HSE gives a 2D slab of CrCoS2Br2 (+1% uniaxial strain along a shortest lattice vector) an electron affinity (EA) of 5.24 eV.
r2SCAN-L gives ZnAl2Se4 [R-3m] (+3% biaxial strain in the (0001) plane, other dimensions held) a hole effective mass m_h* harmonically averaged over directions of 0.839 mₑ.
SevenNet-0 (machine-learned potential) gives Fe2UGe2 [I4/mmm, No. 139] (+2% uniaxial strain along [001]) a strain energy of 2.015 meV atom⁻¹ and a uniaxial tensile stress (negative in compression) of 2.017 GPa.
MEAM (force field) gives Ni5Fe [Cmmm, No. 65] a G_Hill of 88.86 GPa, an isotropic Young's modulus in the Voigt–Reuss–Hill (VRH) scheme of 229.5 GPa, a Poisson's ratio from the Hill-averaged bulk and shear moduli of 0.291, a longitudinal wave velocity of the polycrystalline aggregate of 5.895 km s⁻¹, an aggregate shear-wave velocity V_S of 3.199 km s⁻¹ and a Debye temperature derived from elastic moduli of 475.9 K.